DFT results

According to PBEsol on HSE06 geometries, Cu(i) in baddeleyite-type hafnium(IV) oxide (charge 0, spin 1/2, about C1 symmetry, nucleus: Hf with 7 O at 2.08 to 2.30 Å and 1 Cu at 2.57 Å, 2.57 Å from the atom with the most spin) (remark: hardly checked against measurements for such a metal; this charge is never the stable one; the orbital term is left out, and may be large; the isotropic part lacks core polarization) has an isotropic hyperfine coupling constant of ¹⁷⁷Hf of 22.3 MHz and a ¹⁷⁷Hf anisotropic hyperfine parameter b (A∥ = a + 2b) of 7.53 MHz.